Simulation summary

Ba3MgRuIrO9 (space group P-3m1) by DFT-r2SCAN -> avg. Bader vol. (Ba) 21.9 Å3, avg. Bader vol. (Mg) 4.6 Å3, avg. Bader vol. (Ru) 9.7 Å3, avg. Bader vol. (Ir) 11.0 Å3, avg. Bader vol. (O) 12.7 Å3
La2Rh2Sn (space group C2/c) by DFT-r2SCAN -> avg. Bader vol. (La) 22.4 Å3, avg. Bader vol. (Rh) 23.4 Å3, avg. Bader vol. (Sn) 25.8 Å3
Zr2FeCo (space group Fm-3m) by DFT-r2SCAN -> avg. Bader vol. (Zr) 14.4 Å3, avg. Bader vol. (Fe) 18.5 Å3, avg. Bader vol. (Co) 18.2 Å3
K2TiSeS2 (space group Cmcm) by r²SCAN+rVV10 -> avg. Bader vol. (K) 21.7 Å3, avg. Bader vol. (Ti) 9.8 Å3, avg. Bader vol. (Se) 44.5 Å3, avg. Bader vol. (S) 31.2 Å3
Nb6Mo5Co (space group Immm) by DFT-r2SCAN -> avg. Bader vol. (Nb) 15.0 Å3, avg. Bader vol. (Mo) 18.2 Å3, avg. Bader vol. (Co) 15.4 Å3
C4H16Cl4CuN6 (space group C2/c) by r²SCAN+rVV10 -> avg. Bader vol. (Cu) 13.8 Å3, avg. Bader vol. (C) 6.5 Å3, avg. Bader vol. (N) 15.0 Å3, avg. Bader vol. (H) 4.2 Å3, avg. Bader vol. (Cl) 31.5 Å3
Nb3Mn (space group Immm) by DFT-r2SCAN -> avg. Bader vol. (Nb) 17.3 Å3, avg. Bader vol. (Mn) 15.6 Å3
Fe2Ni (space group Pnma) by DFT-r2SCAN -> avg. Bader vol. (Fe) 11.2 Å3, avg. Bader vol. (Ni) 12.0 Å3